When the gas-phase ion-pair formation e⁻ + WOCl4(AsH3) → WCl4(AsH3)⁺ + O⁻ + e⁻ is calculated with PBE0-D3(BJ)//ωB97X-D3(BJ) (remark: not checked against measurements), the 0 K thermochemical threshold energy is 11.94 eV.

When the gas-phase dissociative ionization e⁻ + SiF3(hfac) → SiF3⁺ + hfac + 2 e⁻ (hfac: hexafluoroacetylacetonato) is calculated with B2GP-PLYP-D3(BJ)//ωB97X-D3(BJ) (remark: not checked against measurements), the 0 K thermochemical threshold energy is 13.86 eV.

We ran LDA on monoclinic P21/c Hf₀.₂₅Zr₀.₇₅O₂ with uncompensated V_O on 6.25% of the O sites (stress-free, one quasi-random Zr24Hf8O60 cell) (remark: not checked against measurements) and found that its energy relative to the polar orthorhombic Pca2_1 phase is -28.9 meV per formula unit.

When amorphous Si₃N₄ with one added Sc atom (charge +1, mean over cells) is calculated with r2SCAN (remark: a learned potential made the glass), the Bader charge of Sc at the highest-energy point of the migration path is 1.84 e, the saddle-point net spin moment for migration is 0 Bohr magnetons, the nearest-neighbor distance of Sc at the transition state of migration is 1.97 Å and the host strain energy at the saddle point of the hop is 7.35 eV.

When W on Si's site in diamond cubic Si (space group Fd-3m) (in its lowest form at each charge) is calculated with HSE06, the relaxation volume for q = -1, EF at the VBM is 4.9 Å^3, the relaxation volume for q = -1, EF at the CBM is 7.7 Å^3, the biaxial strain coefficient of the defect formation energy ((001) plane, tensile positive), lowest value over all orientations, charge state -1, Fermi energy at the valence-band edge is -51 meV/%, the maximum dE_f/dε over defect orientations for biaxial tensile strain in the (001) plane, q = -1, EF at the VBM is -11 meV/%, the strain derivative of the defect formation energy for uniaxial stress along [110] (tensile strain positive), charge state -1, EF at the VBM, minimum over defect orientations is -24 meV/% and the formation energy change per unit tensile strain under [110] uniaxial stress, highest value over orientations, q = -1, EF at the valence band maximum is -5 meV/%.

When the reaction OC(O)C(O)O* → OC(O)CO* + O* on Cu(111) is calculated with RPBE//rev-vdW-DF2 (remark: not checked against measurements), the reaction energy at infinite separation of the adsorbed species is 0.97 eV.

When a Cr_Si center in β-Si₃N₄ (net spin 2 μB at charge 0 and 3 μB at charge -1) is calculated with r2SCAN (remark: such values missed their lab check), the Franck–Condon shift dFC in charge state 0, from the geometry of charge state -1 is 0.80 eV, the dimensionless Huang–Rhys coupling constant S for the defect relaxing in charge state 0 from its charge -1 geometry is 12, the effective vibrational energy ħΩ of the charge 0 state along the 0/-1 configuration coordinate is 59 meV, the Franck–Condon shift dFC in charge state -1, from the geometry of charge state 0 is 0.80 eV, the dimensionless Huang–Rhys coupling constant S for the defect relaxing in charge state -1 from its charge 0 geometry is 12 and the effective vibrational energy ħΩ of the charge -1 state along the 0/-1 configuration coordinate is 58 meV.

When an O atom (bonded to H and C, and to Mo of the surface) of intact adsorbed acetic acid on bare Mo(110) (coverage 0.89 per nm²) is calculated with RPBE ΔSCF on r2SCAN+rVV10 geometries, the O 1s BE (vs. EF, one-point calibration to experiment) is 533.50 eV.

When oxygen vacancy (V_O) in a-InGaZnO₄ (168-atom sample no. 2) is calculated with r2SCAN + transition-state theory (remark: a learned potential made the glass; not checked against measurements), the diffusion activation energy of the defect (charge state +2, 100–400 °C) is 1.11 eV and the log10 of the diffusion pre-exponential factor D0 in cm²/s, charge state +2, 100 to 400 °C is -1.9.

When a surface Ru atom (bonded to 9 Ru, and to P of the adsorbate; 1.2 Å below the adsorbate-free surface's top heavy atom; one of 2 alike) beside reacted PCl3 (split into ClP (on O and Ru) and 2 × Cl (on Ru)) on Ru(0001), with a quarter layer of O in hcp hollows (2×2) (coverage 0.99 per nm²) is calculated with RPBE ΔSCF on r2SCAN+rVV10 geometries (remark: its lab check passed, but had no case like this; other products may be lower), the Ru 3d5/2 BE (vs. EF, one-point calibration to experiment) is 279.76 eV and the Ru 3d5/2 chemical shift referenced to the substrate's own Ru 3d5/2 line is -0.23 eV.

When an isolated pair of neutral Ba and La atoms (lowest electronic state found, relative to the separate atoms) is calculated with scalar-relativistic Hartree-Fock (remark: not checked against measurements), the interaction potential at an internuclear distance of 1.4 Å is 96.53 eV, the interaction potential at an internuclear distance of 1.5 Å is 69.37 eV, the interaction potential at an internuclear distance of 1.6 Å is 49.64 eV, the interaction potential at an internuclear distance of 1.8 Å is 25.70 eV, the interaction potential at an internuclear distance of 2 Å is 13.20 eV and the interaction potential at an internuclear distance of 2.2 Å is 6.778 eV.

When F on N's site next to a vacancy of Ga in wurtzite GaN (space group P63mc) (net spin 1 μB at charge 0 and 0 μB at charge -1) is calculated with HSE06, the mass-weighted structural difference ΔQ = (Σ mi ΔR_i²)^½ between charge states 0 and -1 is 1.71 amu^½ Å and the maximum atomic displacement between charge states 0 and -1 is 0.11 Å.

We ran scalar-relativistic MP2 on a pair of neutral O and Nb atoms in vacuum (lowest electronic state found, relative to the separate atoms) (remark: not checked against measurements) and found that its interaction potential at an internuclear distance of 1.3 Å is -1.177 eV and its interaction potential at an internuclear distance of 1.4 Å is -5.088 eV.

When Zr₅Pt₃ (space group P6₃/mcm) (r2SCAN structure) is calculated with LAK, the Fermi velocity averaged over the Fermi surface is 2.69 ×10⁵ m/s.

We ran LAK on r2SCAN geometries on a Zn atom (bonded to 4 O; 3.25 Å from the defect) at an O vacancy holding one H (charge -1; as H on metal; the missing O was bonded to 2 In, 1 Ga and 1 Zn; nearest metals Ga at 1.9 Å, Zn at 1.9 Å, In at 2.1 Å, In at 2.3 Å and In at 3.7 Å) in amorphous oxide with a metal composition of In:Ga:Zn = 3:1:2 (remark: such values missed their lab check; a learned potential made the glass; metals trap two of the electrons, and in HSE06 such forms are almost never as stable as charge +1) and found that its nuclear quadrupole coupling constant C_Q of ⁶⁷Zn is -20.4 MHz.

When SiCl₂ on clean W(110) (coverage 0.88 per nm², intact) is calculated with r2SCAN+rVV10 (remark: at best metastable, as a reacted form is lower in r2SCAN+rVV10), the shortest bond length between an Si atom of the adsorbate and an W atom of the surface is 2.40 Å, the shortest bond length between an Cl atom of the adsorbate and an W atom of the surface is 2.64 Å and the largest Si-Cl bond length change, adsorbed minus free molecule is 0.132 Å.